First-principles data

At the DFT-PBEsol level, WSiC₂(112̄0) (R3m, no. 160) (thickness t = 7.8 Å) shows a work function of 4.70 eV.

According to DFT-PBEsol, MgPbCSe(112̄0) (R3m, no. 160) (thickness t = 5.9 Å) (remark: doubtful: the cells may differ in a second way, such as a distortion that only some of them made, so their differences needn't come from the stated change) has a calculated band gap of 0.47 eV.